First-principles data

Formula  Space group  System  Functional  Remark  Result
ilmenite-type CuVO$_{3}$  R$\bar{3}$, No. 148  Bi substituting for vanadium ($\mathrm{Bi_{V}}$), 1-in-8 replacement  r2SCAN+rVV10  -  net spin moment of the cell 2 μB; largest spin moment on one atom 0.392 μB
Ga$_{5}$AlN$_{3}$Sb$_{3}$  Cm, No. 8  neutral Al-on-Sb antisite (AlSb) (site 2 of 2), 36-atom supercell, referenced to the pure elements  vdW-DF-C09  doubtful: it includes the strain energy of another functional's geometry  defect formation energy 1.45 eV
triclinic ordered In₀.₂Ga₀.₂Al₀.₆P  P1  Cd atom occupying an Al lattice site (site 2 of 3), sublattice concentration 1/12  PBEsol  doubtful  substitution energy 1.78 eV
SrCoGa$_{5}$  P4/mmm, No. 123  -  r2SCAN+SOC  -  density of states within about 0.4 eV of the Fermi level 0.397 states/eV per atom
Ni$_{11}$AsSi$_{4}$  P4/mmm, No. 123  intermediate defect pair  PBEsol  -  density of states within about 0.4 eV of the Fermi level 0.657 states/eV per atom; interaction energy of the pair (negative for attraction) 0.200 eV
K$_{2}$Mn$_{3}$S$_{4}$  P2/c, No. 13  neutral vacant K site (VK) (site 2 of 2), supercell of 36 atoms  HSE06  not the ground state  calculated widest gap near the Fermi level 2.172 eV; net spin moment of the cell 59 μB; largest spin moment on one atom 4.441 μB
ScNi$_{2}$Al$_{2}$  P4/nmm, No. 129  Lu substituting for Sc (LuSc), 1-in-8 replacement  r2SCAN+SOC  -  density of states within about 0.4 eV of the Fermi level 0.626 states/eV per atom
VHfNbC$_{3}$(11$\bar{2}$0) surface  P3m1, No. 156  4.7 Å thin film  r2SCAN+rVV10+SOC  -  work function 3.94 eV
SrNiAl2  Cmcm  -  PET-OMat-S (machine-learned potential)  -  lowest optical phonon at the zone centre (negative if imaginary) 79.42 cm⁻¹
Zr$_{3}$CoAl$_{3}$Sn$_{2}$(10$\bar{1}$0) surface  P$\bar{6}$2m, No. 189  12.1 Å thin film  HSE06  doubtful: it includes the strain energy of another functional's geometry  surface energy 1.24 J/m2
VMo  Pm-3m  (110) surface, 10.7 Å film  LDA  -  density of states within about 0.2 eV of the Fermi level 0.912 states/eV per atom
Cu$_{4}$BiP$_{10}$  R3m, No. 160  Ge substituting for Bi (GeBi), 1-in-4 replacement  HSE06  -  substitution energy -0.38 eV
SnMoSe$_{4}$  Cm, No. 8  neutral vacant Se site (VSe) (next to 2 Mo and 1 Sn), supercell of 36 atoms  r2SCAN+rVV10  -  mean outward shift of the defect site's first shell of neighbours 0.366 Å; largest shift of a host atom 0.866 Å
Ca$_{2}$NbPt$_{3}$Ge$_{4}$  C222, No. 21  Si substituting for Ge (SiGe) (site 3 of 3), 1-in-12 replacement  PBEsol  -  density of states within about 0.4 eV of the Fermi level 0.458 states/eV per atom
BaPd$_{2}$Au(11$\bar{2}$0) surface  R$\bar{3}$m, No. 166  6.9 Å thin film  r2SCAN+SOC  -  density of states within about 0.2 eV of the Fermi level 0.375 states/eV per atom
Y$_{3}$SbO$_{7}$  Cmcm, No. 63  Bi substituting for Sb (BiSb), 1-in-4 replacement  vdW-DF3-opt1  doubtful: it includes the strain energy of another functional's geometry  substitution energy 2.69 eV
Ti$_{3}$Nb(010) surface  Amm2, No. 38  4.7 Å thin film  r2SCAN  -  work function 3.38 eV
davemaoite (CaSiO$_{3}$)  Pm$\bar{3}$m, No. 221  Co substituting for Ca (CoCa), 1-in-7 replacement  r2SCAN+rVV10  doubtful: the cell's symmetry or starting geometry may have kept it from a lower structure  substitution energy 6.84 eV
MgRhCo$_{2}$C  Pmmm, No. 47  Al substituting for Mg (AlMg), 1-in-6 replacement  SevenNet-0 (machine-learned potential)  -  substitution energy -0.54 eV
Mg$_{2}$RhAu  P4/mmm, No. 123  Zn substituting for Au (ZnAu), 1-in-8 replacement  rVV10+SOC  -  density of states within about 0.4 eV of the Fermi level 0.334 states/eV per atom
Ni$_{7}$As$_{2}$Te(100) surface  I4/mmm, No. 139  7.6 Å thin film  r2SCAN+rVV10  -  density of states within about 0.2 eV of the Fermi level 0.739 states/eV per atom
Ag$_{3}$CuAl$_{2}$  P3m1, No. 156  Zn substituting for Al (ZnAl) (site 2 of 2), 1-in-8 replacement  r2SCAN  -  lattice constant a 2.866 Å; lattice constant c 13.35 Å; mean distance from the doped site to its 12 nearest neighbours 2.814 Å; change in volume per atom -0.410 %
MnFe$_{5}$Ni$_{4}$(110) surface  P4mm, No. 99  3.4 Å thin film  HSE06  -  work function 4.29 eV
Sn4S6SeTe  P3m1  Ta substituting for Sn (site 4 of 4), 1 in 16  optB88-vdW  -  density of states within about 0.4 eV of the Fermi level 0.186 states/eV per atom